Computed values

Calculations on the reaction [C6H6N]* + HfCl4 → Cl* + [C6H6N]HfCl3 at a full inhibitor layer of aniline (bound by aniline + OH* → C6H6N* + H2O; 3.9 per nm²), less one molecule per cell, on OH-terminated amorphous Ta₂O₅ (4.7 OH nm⁻²) (lateral cell area: 1.27 nm²) with HSE06-D3(BJ)//r²SCAN+rVV10 (remark: not checked against measurements; one patch of a glass that a learned potential made; the slab has a lower form) yield a reaction energy from the separated reactants to the separated products of 0.83 eV.

With rev-vdW-DF2, we obtain for CHNH_ads → CNH_ads + H_ads on aluminum-terminated theta-phase CuAl₂(001) (remark: not checked against measurements) an energy of reaction with all species adsorbed separately of 0.95 eV.

With r²SCAN+rVV10, we obtain for the reaction [C2H5O]* + MoO2Cl2 → Cl* + [C2H5O]MoO2Cl at a full inhibitor layer of ethanol (bound by EtOH → C2H5O* + ½ H2; 5.7 per nm²) on bare (0001) face of ruthenium (lateral cell area: 1.57 nm²) (remark: not checked against measurements) an energy of the adsorbed products relative to the separated reactants of -1.22 eV and a reaction energy from the separated reactants to the separated products of -0.09 eV.

With rev-vdW-DF2//r²SCAN+rVV10, we obtain for the reaction MoO2Cl2 → MoOCl2* + O* at a full inhibitor layer of HCOOH (bound by HCOOH → CHO2* + ½ H2; 7.2 per nm²) on bare (110) face of molybdenum (lateral cell area: 1.54 nm²) (remark: not checked against measurements) an energy of the adsorbed products relative to the separated reactants of -0.36 eV.

With RPBE//rev-vdW-DF2, we obtain for the reaction SiFI3* → SiFI2* + I* on Si-terminated IrSi(011) (axes b < a < c) (remark: not checked against measurements) an energy of reaction with all species adsorbed separately of -1.85 eV.

With r²SCAN+rVV10//rev-vdW-DF2, we obtain for the formation of Al(CH₃CH(CH₂)CH₃)3Cl* and RhCl₂* from Al(CH₃CH(CH₂)CH₃)3* and RhCl₃* on the Al/Rh termination of RhAl(110) (remark: this method puts whole depositions too far uphill) an energy of reaction with all species adsorbed separately of -0.45 eV.

Calculations on the reaction RhCp(CO)2* + H* → Rh(CO)2* + CpH* on Rh(211) with r²SCAN+rVV10//rev-vdW-DF2 (remark: this method puts whole depositions too far uphill; a bond is so stretched that an adsorbate may be little more than its pieces; the slab's lower magnetic state isn't used) yield an energy of reaction with all species adsorbed separately of 0.18 eV.

With RPBE//rev-vdW-DF2, we obtain for *CH₂ + *O → *CH + *OH on Cu(111) (remark: not checked against measurements) an energy of reaction with all species adsorbed separately of -0.13 eV.

With HSE06-D3(BJ)//r²SCAN+rVV10, we obtain for the etch step (*Si)SiHCl2 → *SiCl + SiHCl(g) (SiHCl leaving) on H-terminated Si(111) (one H per surface Si atom) (periodic slab with a lateral area of 1.15 nm²) (remark: r2SCAN+rVV10 missed its lab check on desorption) a ΔE_rxn (to separated products) of 2.65 eV.

With r²SCAN+rVV10//rev-vdW-DF2, we obtain for the elementary step CH₃CH(CH₃)NCH* + * → CH₃CH(CH₃)NC* + H* on Ni(111) (remark: not checked against measurements) an energy of reaction with all species adsorbed separately of -0.02 eV.

With RPBE//rev-vdW-DF2, we obtain for *Ti(CH₃)Cl₂ → *TiCl₂ + *CH₃ on the Si-terminated (111) facet of C54-TiSi₂ (remark: this method puts whole depositions too far uphill; a pose that displaces a surface atom is lower) an energy of reaction with all species adsorbed separately of -0.68 eV.

Calculations on the reaction Ti(N(CH3)2)Cp(NH)* → Ti(N(CH3)2)CpN* + H* on N/Ti-terminated TiN(100) with RPBE//rev-vdW-DF2 (remark: this method puts whole depositions too far uphill) yield an energy of reaction with all species adsorbed separately of 0.90 eV.